At the PBE, from the Fermi surface level, Nb4FeSi (P4/mcc) shows a directionally averaged Drude plasma energy of 2.56 eV.